First-principles data

the gas-phase ligand exchange W((CH3)3CN)2(N(CH3)2)2 + Si2H6 → WH((CH3)3CN)2(N(CH3)2) + CH3N(CH3)SiH2SiH3 was studied in PBE0-D3(BJ)//ωB97X-D3(BJ) (remark: not checked against measurements), where its reaction enthalpy at 298 K equals 26.6 kJ/mol.